{"formula": "Ca3Co(CN)3", "sg": "P63/m, no. 176", "xc": "DFT (r2SCAN)", "in-plane (ab) hole effective mass [mₑ]": 4.0, "hole effective mass along the c axis [mₑ]": 4.1}
{"formula": "MgPuCl6", "sg": "C2/m, no. 12", "xc": "r²SCAN+rVV10", "hole effective mass along a direction 13° from [10−1] [mₑ]": 1.3, "hole effective mass along a direction 14° from [101] [mₑ]": 3.5, "hole effective mass along the b axis [mₑ]": 3.9}
{"formula": "Li2CaSnBr6", "sg": "R3, no. 146", "xc": "r²SCAN+rVV10", "in-plane (ab) hole effective mass [mₑ]": 2.6, "hole effective mass along the c axis [mₑ]": 14}
{"formula": "ScTiRuO6", "sg": "P-31c, no. 163", "xc": "DFT (r2SCAN)", "in-plane (ab) hole effective mass [mₑ]": 9.2, "hole effective mass along the c axis [mₑ]": 7.3}
{"formula": "AgPuTe2", "sg": "P-421m, no. 113", "xc": "r²SCAN+rVV10", "in-plane (ab) hole effective mass [mₑ]": 1.0, "hole effective mass along the c axis [mₑ]": 0.71}
{"formula": "AgCrP2O7", "sg": "P21/c, no. 14", "xc": "r²SCAN+U", "valence-band hole effective mass at an angle of 10° to the reciprocal axis a* [mₑ]": 4.6, "hole effective mass at 10° from the c axis [mₑ]": 7.6, "hole effective mass along the b axis [mₑ]": 14}
{"formula": "zircon GdVO4", "xc": "DFT (r2SCAN)", "in-plane (ab) hole effective mass [mₑ]": 3.9, "hole effective mass along the c axis [mₑ]": 7.9}
{"formula": "U2Np3O10", "sg": "P-1, no. 2", "xc": "r²SCAN+U", "m_h* (23° from a) [mₑ]": 8.0, "hole effective mass along a direction 15° from [1−11] [mₑ]": 11, "hole effective mass along a direction 18° from [1−1−1] [mₑ]": 14}
{"formula": "Cu2CdI2Br2", "sg": "P2", "xc": "r²SCAN+rVV10", "hole effective mass along a direction 12° from [101] [mₑ]": 1.3, "hole effective mass along the b axis [mₑ]": 1.8, "hole effective mass along a direction 11° from [10−1] [mₑ]": 3.3}
{"formula": "maricite NaNiPO4", "sg": "Pnma", "xc": "r²SCAN+U", "a-axis hole effective mass [mₑ]": 3.0, "hole effective mass along the b axis [mₑ]": 4.4, "hole effective mass along the c axis [mₑ]": 4.8}
{"formula": "CsAcO2", "sg": "P63/mmc", "xc": "DFT (r2SCAN)", "in-plane (ab) hole effective mass [mₑ]": 2.4, "hole effective mass along the c axis [mₑ]": 8.1}
{"formula": "NaLiMoF6", "sg": "C2/c, no. 15", "xc": "r²SCAN+U", "m_h* (5° from a) [mₑ]": 13}